Calculated properties

1. CoSmSi3 in I4mm, No. 107: r2SCAN mean Bader effective charge QB of Sm 1.55 e, mean Bader effective charge QB of Co -1.02 e, mean Bader effective charge QB of Si -0.18 e
2. Ni5GeSe2 in I4/mmm, No. 139: r²SCAN+rVV10 mean Bader effective charge QB of Ni 0.08 e, mean Bader effective charge QB of Ge 0.22 e, mean Bader effective charge QB of Se -0.32 e
3. Pt6CoFe3 in P21/m, No. 11: r2SCAN mean Bader effective charge QB of Fe 0.89 e, mean Bader effective charge QB of Co 0.55 e, mean Bader effective charge QB of Pt -0.54 e
4. ZnMg2 in Pnma, No. 62: r2SCAN mean Bader effective charge QB of Mg 1.41 e, mean Bader effective charge QB of Zn -2.82 e
5. ScTlI4 in C2/m, No. 12: r²SCAN+rVV10 mean Bader effective charge QB of Tl 0.60 e, mean Bader effective charge QB of Sc 1.80 e, mean Bader effective charge QB of I -0.60 e
6. AlCoSi in P21/m, No. 11: r2SCAN mean Bader effective charge QB of Co -1.79 e, mean Bader effective charge QB of Al 1.88 e, mean Bader effective charge QB of Si -0.10 e
7. C8H15Cl3N2O4 in P21, No. 4: r²SCAN+rVV10 mean Bader effective charge QB of C 0.58 e, mean Bader effective charge QB of H 0.22 e, mean Bader effective charge QB of O -1.27 e, mean Bader effective charge QB of N -1.17 e, mean Bader effective charge QB of Cl -0.18 e
8. Pd6ZrSb in P4/mmm, No. 123: r2SCAN mean Bader effective charge QB of Zr 1.82 e, mean Bader effective charge QB of Pd -0.39 e, mean Bader effective charge QB of Sb 0.54 e
9. AlCo4Fe in C2/m, No. 12: r2SCAN mean Bader effective charge QB of Fe 0.24 e, mean Bader effective charge QB of Co -0.51 e, mean Bader effective charge QB of Al 1.81 e
10. IrRh2Mg in Cmmm, No. 65: r2SCAN mean Bader effective charge QB of Mg 1.61 e, mean Bader effective charge QB of Rh -0.55 e, mean Bader effective charge QB of Ir -0.50 e
11. Hf3P2 in Pnma, No. 62: r2SCAN mean Bader effective charge QB of Hf 1.29 e, mean Bader effective charge QB of P -1.93 e
12. Sn2Li2S3 in C2/m, No. 12: r2SCAN mean Bader effective charge QB of Li 0.88 e, mean Bader effective charge QB of Sn 1.04 e, mean Bader effective charge QB of S -1.28 e
13. distorted antiperovskite Ca3AsN: r2SCAN mean Bader effective charge QB of Ca 1.40 e, mean Bader effective charge QB of As -2.12 e, mean Bader effective charge QB of N -2.06 e
14. BaThP2O8 in C2/c, No. 15: r2SCAN mean Bader effective charge QB of Ba 1.73 e, mean Bader effective charge QB of Th 2.91 e, mean Bader effective charge QB of P 3.87 e, mean Bader effective charge QB of O -1.55 e
15. SnCuPt3 in C2/c, No. 15: r2SCAN mean Bader effective charge QB of Pt -0.50 e, mean Bader effective charge QB of Cu 0.37 e, mean Bader effective charge QB of Sn 1.14 e
16. Mn5WV4 in P4/mmm, No. 123: r2SCAN mean Bader effective charge QB of V 0.62 e, mean Bader effective charge QB of W -0.13 e, mean Bader effective charge QB of Mn -0.47 e